Simulation summary

- Hf2TiGeO8 [No. 3]: optB88-vdW mixing energy relative to HfTiO4 and HfGeO4 in the P2/c structure -2.248 meV atom⁻¹